Computed values

Calculations on Ag4 Si3 (I4mm, tetragonal) (with the lattice vectors of Ag<sub>4</sub>Al<sub>3</sub>) with PBEsol (remark: doubtful) yield an electronic density of states near the Fermi level (within about 0.2 eV) of 0.361 states/eV per atom.